Simulation summary

- NiSi(010) (clean surface, Pnma indexing, b = shortest axis), surface Ni atom (bonded to 4 Si, and to F of the adsorbate; 0.2 Å above the adsorbate-free surface's top heavy atom) beside reacted MoF6 (split into F4Mo (on Ni and Si) and 2 × F (on Si)), coverage 0.89 × 10¹⁴ cm⁻²: r2SCAN on r2SCAN+rVV10 geometries (remark: the thin slab distorts; the surface is metastable, as it has a lower form; other products may be lower) Ni Bader charge (ground state) -0.33 e, Bader charge on Ni in the core-hole state, including the charge of the hole 0.01 e